Calculated properties

| crystal | functional | remark | E_ad, free-atom reference (negative for exothermic adsorption) [eV] |
|---|---|---|---|
| isolated Cu adatom on W(110) with 25% Zn in the top layer | RPBE | the same calculation in r2SCAN+rVV10 missed its lab check on metal adatoms; the added element's arrangement is assumed | -3.043 |
| isolated Mo adatom on Cu(100) with 25% Sb in the top layer | r²SCAN+rVV10 | this method missed its lab check on metal adatoms; a lower site may have been missed; the adatom is metastable, as it's lower once it enters or rearranges the surface; the added element's arrangement is assumed | -2.276 |